With r2SCAN+rVV10, we obtain for tetragonal TiTaSe (space group P4/nmm) a reflectance (450 nm) of 42 %, a reflectance (550 nm) of 43 %, a reflectance (633 nm) of 41 % and a reflectance (650 nm) of 41 %.